Computed values

Compound; Case; Theory; Bader atomic charge q(O) in the electronic ground state [e]; net Bader charge of the core-ionized oxygen atom, core-hole charge included [e]; Core-hole-induced increase in the adsorbate's Bader electron count (overestimates CT)
HfO₂(1̄11) (monoclinic, hydroxylated, 2.3 terminal OH nm⁻² + 2.3 bridging OH nm⁻²); "O atom (bonded to H and Si, and to Hf of the surface; donating an H bond to O) of intact adsorbed SiMe3(OH), coverage 0.76 × 10¹⁴ cm⁻²"; r²SCAN on r²SCAN+rVV10 geometries; -1.51; -0.90; 0.18